DFT results

* tetragonal CsCu3S4 in I-42m, #121: r2SCAN+rVV10 net magnetic moment 0.0 μB/atom
* trigonal Ni3Sn2Ir4Te6 in P-3m1, #164: r2SCAN+rVV10 (remark: the magnetic order is undecided) net magnetic moment 0.0 μB/atom